DFT results

HSE06 hybrid DFT gives the (010) surface of CrMnSb2O8 (Cmmm) (9.9 Å film) (remark: not the ground state) a calculated E_g of 2.19 eV.
optB88-vdW predicts that Zr5AgIn4(101) surface (P4/mmm, tetragonal) (9.2 Å slab) has a calculated E_g of 0.00 eV.